compound; symmetry; system; theory; remark; result
PdCoO3; R3c; -; r²SCAN; -; DOS within ~0.2 eV of E_F 0.635 states/eV per atom
Ru2CoNi2Al3; R3m; -; HSEsol; doubtful: the run may have ended in a false, metastable or unconverged electronic or spin state; "DOS within ~0.2 eV of E_F 0.370 states/eV per atom; spin polarization around the Fermi energy -57.57 %; largest local spin magnetic moment μ_spin 2.303 μB"
Ga2CuHf6; P-62m; -; MS2; -; DOS within ~0.2 eV of E_F 0.926 states/eV per atom
SnCoO3; R-3; -; LDA+SOC; -; "DOS within ~0.2 eV of E_F 0.864 states/eV per atom; largest local spin magnetic moment μ_spin 2.545 μB; highest atom-resolved orbital moment m_L in absolute value 0.227 μB"
HfTi5C4; P3m1; at 12 GPa; HSE; -; DOS within ~0.2 eV of E_F 0.196 states/eV per atom
InAuNi4; C2/m; under 5 GPa pressure; BEEF-vdW; -; DOS within ~0.2 eV of E_F 1.268 states/eV per atom
NiCo3Zr2; R-3m; +1.5% equibiaxial strain in (10-10); HSE; -; "DOS within ~0.2 eV of E_F 0.832 states/eV per atom; energy relative to the unstrained structure 5.416 meV/atom; mean in-plane stress (negative in compression) 4.231 GPa"
WC-type MoC; -; -; DFT-LDA; -; "DOS within ~0.2 eV of E_F 0.208 states/eV per atom; ⟨v_F⟩ 5.802 10⁵ m/s"
PtRh2Sc3; P4/mmm; -; HISS; doubtful: the k-mesh, or the interpolation on it, may be too coarse; DOS within ~0.2 eV of E_F 0.273 states/eV per atom
tetragonal YC2; -; shear strain of +3.6% between the [100] and [001] directions; vdW-DF; -; "DOS within ~0.2 eV of E_F 0.260 states/eV per atom; ⟨v_F⟩ 9.119 10⁵ m/s"
Al3Ni2; I4/mmm; ε = +2.4% along [100], all other strain components zero; N12; -; "DOS within ~0.2 eV of E_F 0.257 states/eV per atom; energy relative to the unstrained structure 4.908 meV/atom; uniaxial stress (tension positive) 5.469 GPa"
Ru2TaZr; P4/mmm; [100] axis strained uniaxially by +1.2%; r²SCAN; -; "DOS within ~0.2 eV of E_F 0.811 states/eV per atom; ⟨v_F⟩ 3.439 10⁵ m/s; energy relative to the unstrained structure 2.257 meV/atom; uniaxial stress (tension positive) 3.057 GPa"